Simulation summary

Within hybrid DFT (HSE06), a N atom occupying an O lattice site complexed with a La monovacancy in hexagonal La₂O₃ (charge -3, spin 1/2, on the O site with 6 La at a mean 2.73 Å, about C1 symmetry, nucleus: La with 6 O at 2.37 to 2.78 Å and 1 N at 2.42 Å, 2.42 Å from the atom with the most spin) (remark: the isotropic part lacks core polarization) is found to have a smallest-magnitude principal value of the HFC tensor A(¹³⁹La) of 203 MHz, a ¹³⁹La A-tensor principal component (intermediate in magnitude) of 203 MHz and a largest-magnitude principal value of the HFC tensor A(¹³⁹La) of 400 MHz.